First-principles data

* a-SiO2 with an OH site density of 4.1 sites/nm², reaction [C2H3O2]* + Hf(MeCp)2Me(OMe) → Me* + [C2H3O2]Hf(MeCp)2(OMe) (Hf(MeCp)2Me(OMe) = methoxo(methyl)bis(methylcyclopentadienyl)hafnium) at a full inhibitor layer of acetic acid (bound by AcOH + OH* → C2H3O2* + H2O; 3.4 per nm²), A = 1.45 nm² per cell: r²SCAN+rVV10 (remark: not checked against measurements; one patch of a glass that a learned potential made; the slab has a lower form) reaction energy with the products still adsorbed, referenced to the separated reactants -1.55 eV
* gaseous SiFBr2, name: dibromofluorosilyl radical: ωB97X-D3(BJ) harmonic normal-mode frequency no. 1 of 6 counted from the lowest 111 cm⁻¹, harmonic normal-mode frequency no. 2 of 6 counted from the lowest 200 cm⁻¹, harmonic normal-mode frequency no. 3 of 6 counted from the lowest 241 cm⁻¹, harmonic normal-mode frequency no. 4 of 6 counted from the lowest 408 cm⁻¹, harmonic normal-mode frequency no. 5 of 6 counted from the lowest 503 cm⁻¹, harmonic normal-mode frequency no. 6 of 6 counted from the lowest 896 cm⁻¹